Calculated properties

Ir3 Ru7 (P-6m2, No. 187) was studied in PET-OMat-S (machine-learned potential), where its lowest ω_opt(Γ) (< 0 if imaginary) equals 47.60 cm-1.
Cd2SeTe (P-4m2) (+2% uniaxial strain along [100]) was studied in DFT-r2SCAN, where its lowest ω_opt(Γ) (< 0 if imaginary) equals 37.92 cm-1.
Ge1 Si3 Sn1 (C2/m, No. 12) was studied in MACE-MPA-0 (machine-learned potential), where its lowest ω_opt(Γ) (< 0 if imaginary) equals 70.11 cm-1.
Within MACE-MPA-0 (machine-learned potential), TaW5Nb (Fmm2) is found to have a lowest ω_opt(Γ) (< 0 if imaginary) of 47.04 cm-1.
Within DFT-PBEsol, Al6P2AsSb3 (P3m1) is found to have a lowest ω_opt(Γ) (< 0 if imaginary) of 34.08 cm-1.
As2 In5 N3 (C2, No. 5) was studied in DFT-PBEsol, where its lowest ω_opt(Γ) (< 0 if imaginary) equals 69.41 cm-1.
Within HSEsol, Co3 Nb1 V2 (P4/mmm, No. 123) (remark: doubtful: it relaxed to a cell whose proportions differ from the given one's by over 8%) is found to have a lowest ω_opt(Γ) (< 0 if imaginary) of 137.8 cm-1.
MgB2SiN4 (I-42m) was studied in DFT-PBEsol, where its lowest ω_opt(Γ) (< 0 if imaginary) equals 379.9 cm-1, its orientationally averaged electronic relative permittivity ε_r,∞ equals 4.924, its static refractive index n(0) averaged over directions equals 2.219 and its refractive index difference n_e − n_o equals 0.029.
C9H8INO2S (P-1, No. 2) (under an applied pressure of 3 GPa) was studied in HSE06+D3(BJ), where its lowest ω_opt(Γ) (< 0 if imaginary) equals 50.58 cm-1.
Ag1 Au1 Ni2 Sn4 (P2/m, No. 10) was studied in DFT-HSE06, where its lowest ω_opt(Γ) (< 0 if imaginary) equals 51.77 cm-1.
Within DFT-PBEsol, Cs3 H4 Na1 Pd2 (Amm2, No. 38) is found to have a lowest ω_opt(Γ) (< 0 if imaginary) of -107.6 cm-1.
Be3 Hg2 S4 Se1 (I-4m2, No. 119) was studied in PET-MAD-S 1.6 (machine-learned potential), where its lowest ω_opt(Γ) (< 0 if imaginary) equals 24.99 cm-1.
Within DFT-PBEsol, galena (PbS) (Fm-3m) (+0.5% biaxial strain in the (110) plane) is found to have a lowest ω_opt(Γ) (< 0 if imaginary) of 60.94 cm-1.
Rh2 Y1 Zn3 (P6/mmm, No. 191) was studied in DFT-PBEsol, where its lowest ω_opt(Γ) (< 0 if imaginary) equals 85.78 cm-1.
hcp nickel (P63/mmc, No. 194) (under biaxial strain of -2% in the (10-10) plane) was studied in DFT-PBEsol, where its lowest ω_opt(Γ) (< 0 if imaginary) equals 150.4 cm-1.
Within DFT-PBEsol, Au2 In1 Pu2 (P4/mbm, No. 127) (remark: not the ground state) is found to have a lowest ω_opt(Γ) (< 0 if imaginary) of 42.31 cm-1.
Within SevenNet-0 (machine-learned potential), magnesium orthogermanate (Mg2GeO4) (Cmc21, No. 36) is found to have a lowest ω_opt(Γ) (< 0 if imaginary) of 65.30 cm-1.
Br1 La1 O2 Pb1 (I4mm, No. 107) was studied in SevenNet-l3i5+D3(BJ) (machine-learned potential), where its lowest ω_opt(Γ) (< 0 if imaginary) equals 62.97 cm-1.
Fe2 Ga1 Ge1 Mn4 (Pmmm, No. 47) was studied in PET-OMat-S (machine-learned potential) (remark: doubtful: it relaxed to a cell whose proportions differ from the given one's by over 8%), where its lowest ω_opt(Γ) (< 0 if imaginary) equals 132.5 cm-1.
Within DFT (LDA), K1 P1 Sr1 (P4/nmm, No. 129) is found to have a lowest ω_opt(Γ) (< 0 if imaginary) of 17.43 cm-1.
Within PET-OMAD-S+D3(BJ) (machine-learned potential), Li2ZnSiSe2Te2 (C2) is found to have a lowest ω_opt(Γ) (< 0 if imaginary) of 55.71 cm-1.
Ca4 Cu3 Ni1 (Pmm2, No. 25) was studied in PET-OMat-S (machine-learned potential), where its lowest ω_opt(Γ) (< 0 if imaginary) equals 59.20 cm-1.
Within GAM, Al1 Sc2 Zn1 (P4/mmm, No. 123) is found to have a lowest ω_opt(Γ) (< 0 if imaginary) of 168.2 cm-1.
Within DFT-PBEsol, Al1 N1 Nb3 (Cmcm, No. 63) is found to have a lowest ω_opt(Γ) (< 0 if imaginary) of 115.7 cm-1.